formula	space group	method	remark	K/μ	vl [km/s]	transverse speed of sound [km/s]	mean sound velocity vm [km/s]	Debye temperature [K]	minimum lattice contribution to the thermal conductivity [W m⁻¹ K⁻¹]
yttrium nickel iridium germanide (YNiIrGe2)	P4/nmm, tetragonal	r2SCAN	metallic, and in good metals electrons carry most of the heat	2.02	5.12	2.80	3.12	365	0.92